## Ti3SiC (space group Pm-3m), in the unit cell of Ti3GaC
LDA results
DOS within ~0.2 eV of EF: 1.048 states/eV per atom

## SrPt2ZnIn (space group I-4m2)
PBEsol results
DOS within ~0.2 eV of EF: 0.416 states/eV per atom
Hill shear modulus: 24.02 GPa
isotropic Young's modulus in the Voigt–Reuss–Hill (VRH) scheme: 66.50 GPa
elastic modulus C11: 111.9 GPa
elastic modulus C12: 71.94 GPa
elastic modulus C13: 92.63 GPa

## NaRbAu2 (space group P4/mmm)
HSE06 results
DOS within ~0.2 eV of EF: 0.110 states/eV per atom

## Ti3Fe (space group Immm)
optB88-vdW results
DOS within ~0.2 eV of EF: 1.114 states/eV per atom
mean Fermi speed: 2.380 10⁵ m/s

## Mo2NiAl3 (space group R-3m)
PBEsol results
DOS within ~0.2 eV of EF: 0.496 states/eV per atom
Hill shear modulus: 129.2 GPa
isotropic Young's modulus in the Voigt–Reuss–Hill (VRH) scheme: 315.7 GPa
elastic modulus C11: 346.3 GPa
elastic modulus C12: 88.46 GPa
elastic modulus C13: 106.1 GPa

## HfPtPdCu (space group I-4m2)
AM05 results
DOS within ~0.2 eV of EF: 0.358 states/eV per atom
mean Fermi speed: 5.587 10⁵ m/s

## HfPtAl (space group P63/mmc), in the unit cell of TiPtAl
r2SCAN+SOC results
DOS within ~0.2 eV of EF: 0.445 states/eV per atom

## In3Al2NAs4 (space group R3m), in the unit cell of In3Al2NP4
PBEsol results
DOS within ~0.2 eV of EF: 0.065 states/eV per atom

## Au3PS4 (space group I-42m)
r2SCAN+D4 results
DOS within ~0.2 eV of EF: 0.035 states/eV per atom

## Ga4Sb3As (space group P3m1)
LDA results
DOS within ~0.2 eV of EF: 0.036 states/eV per atom

## Nb4W3Al (space group Pmmm)
HSE06 results
DOS within ~0.2 eV of EF: 0.387 states/eV per atom

## B20 MnSi (space group P213)
v2-sregTM results
DOS within ~0.2 eV of EF: 0.478 states/eV per atom
spin polarisation in the vicinity of the Fermi level: -80.99 %
maximum local spin moment: 1.085 μ_B
measured: ordered moment = 0.4 μB (B20, for Mn, approximate, low-temperature helical phase)

## CoAl4 (space group I4/m)
r2SCAN results
DOS within ~0.2 eV of EF: 0.421 states/eV per atom

## Cu2ZnPbS4 (space group I-42m)
optB88-vdW results
DOS within ~0.2 eV of EF: 0.375 states/eV per atom

## TaWRu4Pt2 (space group I4/mmm)
optPBE-vdW results
DOS within ~0.2 eV of EF: 0.609 states/eV per atom
Hill shear modulus: 173.1 GPa
isotropic Young's modulus in the Voigt–Reuss–Hill (VRH) scheme: 432.7 GPa
elastic modulus C11: 528.5 GPa
elastic modulus C12: 120.1 GPa
elastic modulus C13: 217.1 GPa

## Ti3AlC (space group Pm-3m)
optB88-vdW results
DOS within ~0.2 eV of EF: 0.601 states/eV per atom

## Ba2SrInN (space group P4/mmm)
PBEsol results
DOS within ~0.2 eV of EF: 1.205 states/eV per atom
Hill shear modulus: 16.81 GPa
isotropic Young's modulus in the Voigt–Reuss–Hill (VRH) scheme: 43.36 GPa
elastic modulus C11: 44.33 GPa
elastic modulus C12: 29.39 GPa
elastic modulus C13: 24.11 GPa

## RuRhP (space group F-43m)
LDA results
DOS within ~0.2 eV of EF: 0.942 states/eV per atom
mean Fermi speed: 4.792 10⁵ m/s

## Mn2CoZn (space group P4mm)
TPSS results
DOS within ~0.2 eV of EF: 1.162 states/eV per atom
mean Fermi speed: 1.630 10⁵ m/s
spin polarisation in the vicinity of the Fermi level: -2.83 %
maximum local spin moment: 3.341 μ_B

## Ga3NAs2 (space group P3m1), at a pressure of 3 GPa
PBEsol results
DOS within ~0.2 eV of EF: 0.093 states/eV per atom
direction-averaged Drude plasma frequency: 1.694 eV
ab-plane unscreened plasma frequency: 1.880 eV
ħω_p,c: 1.244 eV
direction-averaged ρλ: 82.04 10⁻¹⁶ Ω m²
ρ0λ within the basal plane: 68.12 10⁻¹⁶ Ω m²

## LaNiRuSn2 (space group I-4m2)
BLYP results
DOS within ~0.2 eV of EF: 0.857 states/eV per atom

## MgTiRuIr (space group F-43m)
LDA results
DOS within ~0.2 eV of EF: 0.708 states/eV per atom
mean Fermi speed: 4.407 10⁵ m/s

## Sc2TiZnC (space group P4/mmm)
PBEsol results
DOS within ~0.2 eV of EF: 0.798 states/eV per atom
Hill shear modulus: 87.79 GPa
isotropic Young's modulus in the Voigt–Reuss–Hill (VRH) scheme: 210.6 GPa
elastic modulus C11: 247.8 GPa
elastic modulus C12: 28.03 GPa
elastic modulus C13: 57.99 GPa

## Ta4Mo3 (space group P6/mmm)
r2SCAN+rVV10 results
DOS within ~0.2 eV of EF: 0.881 states/eV per atom

## Cu2Zn3 (space group R-3m), in the unit cell of Pd2Zn3
HSE06 results
DOS within ~0.2 eV of EF: 0.205 states/eV per atom

## NbAu4 (space group I4/m)
SCAN results
DOS within ~0.2 eV of EF: 0.798 states/eV per atom

## ScRhPtAu (space group Pmmm)
HSEsol results
DOS within ~0.2 eV of EF: 0.537 states/eV per atom
mean Fermi speed: 4.601 10⁵ m/s

## Y2ScZn3 (space group P4/mmm)
WC results
DOS within ~0.2 eV of EF: 1.106 states/eV per atom

## 2H-TaS2 (space group P63/mmc)
BEEF-vdW results
DOS within ~0.2 eV of EF: 0.812 states/eV per atom

## SrTaN2 (space group R-3m)
HSE06 results
DOS within ~0.2 eV of EF: 0.275 states/eV per atom
mean Fermi speed: 6.816 10⁵ m/s

## Nb8Au (space group I4/mmm)
optB86b-vdW results
DOS within ~0.2 eV of EF: 0.896 states/eV per atom

## MgLaPd2Al (space group I-4m2)
HSE06 results
DOS within ~0.2 eV of EF: 0.461 states/eV per atom